Calculated properties

Ag2SiSe3 (space group Cmc21) by HLE16 -> mean electronic relative permittivity 5.617, long-wavelength refractive index (mean over directions) 2.370
Ba3La3AsP2Se3 (space group Cm) by DFT-PBEsol (remark: doubtful) -> mean electronic relative permittivity 9.735, long-wavelength refractive index (mean over directions) 3.120
monoclinic Cd2 Cs2 Cu2 S1 Se3 (space group Cm) by DFT-PBEsol -> mean electronic relative permittivity 5.611, long-wavelength refractive index (mean over directions) 2.369
Ca3HfSn2N6 (space group C2/m) by DFT-PBEsol -> mean electronic relative permittivity 7.922, long-wavelength refractive index (mean over directions) 2.815
LiAgAlGaS4 (space group I-4) by AK13 -> mean electronic relative permittivity 4.299, long-wavelength refractive index (mean over directions) 2.074, birefringence (extraordinary less ordinary index) 0.000
monoclinic As1 Cu1 Na1 Rb1 (space group P21/m) by DFT-PBEsol (remark: doubtful) -> mean electronic relative permittivity 8.393, long-wavelength refractive index (mean over directions) 2.897
monoclinic Br6 K1 Rb5 (space group Cm) by DFT-PBEsol -> mean electronic relative permittivity 2.598, long-wavelength refractive index (mean over directions) 1.612
orthorhombic Sb1 Sc1 Te3 (space group Pnma) by DFT-PBEsol (remark: doubtful) -> mean electronic relative permittivity 17.79, long-wavelength refractive index (mean over directions) 4.218
half-Heusler TiIrAs by DFT-PBEsol (remark: doubtful) -> mean electronic relative permittivity 18.95, long-wavelength refractive index (mean over directions) 4.353
cubic Ge1 O6 Pb2 Si1 (space group Fm-3m) by AM05 (remark: doubtful) -> mean electronic relative permittivity 6.303, long-wavelength refractive index (mean over directions) 2.511
triclinic K1 O4 Se1 (space group P-1) by DFT-PBEsol -> mean electronic relative permittivity 2.534, long-wavelength refractive index (mean over directions) 1.592
CsRbAg6TeS3 (space group Cm) by DFT-PBEsol -> mean electronic relative permittivity 5.312, long-wavelength refractive index (mean over directions) 2.305
trigonal barium metatantalate (BaTa2O6) (space group P-31m) by DFT-PBEsol -> mean electronic relative permittivity 4.048, long-wavelength refractive index (mean over directions) 2.012, birefringence (extraordinary less ordinary index) -0.275
orthorhombic Br1 Ca3 Cl1 I1 P1 (space group Pmmm) by DFT-PBEsol (remark: doubtful) -> mean electronic relative permittivity 5.377, long-wavelength refractive index (mean over directions) 2.319
trigonal Be1 Cd1 Te3 Zn1 (space group P3m1) by DFT-PBEsol (remark: doubtful) -> mean electronic relative permittivity 8.564, long-wavelength refractive index (mean over directions) 2.926
ScAg3AsPO8 (space group Cm) by DFT-PBEsol -> mean electronic relative permittivity 4.466, long-wavelength refractive index (mean over directions) 2.113
cubic barium titanate by DFT-PBEsol -> mean electronic relative permittivity 6.764, long-wavelength refractive index (mean over directions) 2.601, birefringence (extraordinary less ordinary index) 0.000 [experiment: refractive index = 2.4 (cubic perovskite, single crystal, paraelectric phase); BaTiO3 (P4mm): electronic permittivity = 5.76 (approximate, square of visible refractive index 2.4), size of the birefringence = 0.064 (single crystal, at 600 nm)]
orthorhombic Ca1 S1 Se3 Sr1 (space group Aem2) by DFT-PBEsol (remark: doubtful) -> mean electronic relative permittivity 7.658, long-wavelength refractive index (mean over directions) 2.767
tetragonal Ag1 Li2 P1 Se4 (space group I-42m) by DFT-PBEsol -> mean electronic relative permittivity 7.200, onset of strong absorption (10 per μm) 1.828 eV, reflectance at 589 nm 31.71 %, refractive index at 589 nm 3.122, extinction coefficient at 589 nm 1.138, refractive index at 193 nm 2.608
orthorhombic O3 Sn2 Zn1 (space group Pmmn) by SOGGA -> mean electronic relative permittivity 6.955, long-wavelength refractive index (mean over directions) 2.637
Al6P5As (space group C2) by DFT-PBEsol -> mean electronic relative permittivity 8.502, long-wavelength refractive index (mean over directions) 2.916
orthorhombic Ag1 Cs4 Cu3 O4 (space group Fmm2) by DFT-PBEsol (remark: doubtful) -> mean electronic relative permittivity 4.144, long-wavelength refractive index (mean over directions) 2.036
cubic Ba1 Hf1 O6 Sr1 Zr1 (space group F-43m) by DFT-PBEsol -> mean electronic relative permittivity 4.683, long-wavelength refractive index (mean over directions) 2.164, birefringence (extraordinary less ordinary index) 0.000
triclinic As1 B5 Bi1 P2 Sb1 (space group P1) by DFT-PBEsol -> mean electronic relative permittivity 11.81, long-wavelength refractive index (mean over directions) 3.437